Calculated properties

α-cristobalite SiO₂(101) terminated by 4.9 non-geminal single silanol groups per nm², reaction O-Mg(C5H5)* + H2O + H2O → O-Mg(OH)* + CpH + H2O (co-reactant's ligand exchange; following O-H* + MgCp2 → O-Mg(C5H5)* + CpH; the grafted Mg is bonded to one O and one OH of the surface), slab model with a 1.63 nm² lateral cell
functional: transition-state theory on RPBE//r2SCAN+rVV10
remark: r2SCAN+rVV10 missed its lab check on barriers; the products lie above the transition state
lg(k/s⁻¹), adsorbed state → TS, at 100 °C: 0.1
lg(k/s⁻¹), adsorbed state → TS, at 200 °C: 2.6
lg(k/s⁻¹), adsorbed state → TS, at 300 °C: 4.3
lg(k/s⁻¹), adsorbed state → TS, at 400 °C: 5.5

otherwise clean Si(001)-2×1, reaction Cl* + H* → HCl(g) (recombinative desorption) at facing atoms of two dimer rows (Si-Cl and Si-H), 2.36 nm² cell
functional: transition-state theory on RPBE//r2SCAN+rVV10
remark: r2SCAN+rVV10 missed its lab check on barriers; a spin crossing wasn't calculated; a state with two lone dangling bonds may have a lower, spin-polarized form; the products lie above the transition state
log10 k (k in s⁻¹) at 400 °C: -0.3
log10 k (k in s⁻¹) at 600 °C: 2.9
log10 k (k in s⁻¹) at 800 °C: 4.9
log10 k (k in s⁻¹) at 1000 °C: 6.4